| formula | symmetry | system | functional | remark | surface energy [J/m²] |
|---|---|---|---|---|---|
| ordered Hg$_{0.5}$Zn$_{0.5}$Se$_{0.5}$Te$_{0.5}$ | #160 | (11$\bar{2}$0) slab, 8.8 Å film | PET-MAD-S 1.6+D3(BJ) (machine-learned potential) | - | 0.27 |
| ordered Sc$_{0.8}$In$_{0.2}$N | #12 | (100) slab, 9.2 Å film | PBE | doubtful: it includes the strain energy of another functional's geometry | 3.27 |
| ordered Cd$_{0.75}$Zn$_{0.25}$Se$_{0.5}$Te$_{0.5}$ | #8 | (010) slab, 4.4 Å film | PBE | - | 0.16 |
| GaBSb$_2$ | #156 | (11$\bar{2}$0) slab, 4.0 Å film | PBEsol | - | 0.45 |
| Mg$_3$Au | #194 | (0001) slab, 12.8 Å film | r2SCAN+rVV10 | doubtful: it includes the strain energy of another functional's geometry | 1.07 |
| W3Mo2 | C2/m | (110) surface, 12.6 Å film | PET-OMAD-S (machine-learned potential) | - | 3.45 |
| CrB-type calcium monosilicide | - | (100) slab, 13.5 Å film | PBE | doubtful: it includes the strain energy of another functional's geometry | 1.02 |
| Mn$_2$CoO$_3$ | #71 | (001) slab, 17.8 Å film | PBE | doubtful: it includes the strain energy of another functional's geometry | 1.45 |
| ScCd3 | P63/mmc | (0001) surface, 4.8 Å film | r²SCAN | - | 0.86 |
| NbNiSi | #216 | (110) slab, 10.0 Å film | WC | doubtful: it includes the strain energy of another functional's geometry | 2.13 |
| awaruite (Ni$_3$Fe) | - | (111) slab, 8.2 Å film | PBEsol | doubtful: it includes the strain energy of another functional's geometry | 2.39 |
| MoGeSi | #107 | (110) slab, 4.6 Å film | MACE-MPA-0 (machine-learned potential) | - | 1.55 |
| Heusler LiAg2In | Fm-3m | (110) surface, 4.7 Å film | PET-OMat-S (machine-learned potential) | - | 0.62 |
| PbSnS$_2$ | #12 | (100) slab, 20.6 Å film | PBE | - | 0.27 |
| W$_2$MoSi$_6$ | #69 | (001) slab, 13.7 Å film | PET-OMAD-S (machine-learned potential) | - | 2.22 |
| NaCl-type lithium iodide | - | (110) slab, 10.5 Å film | LAK | doubtful: it includes the strain energy of another functional's geometry | 0.21 |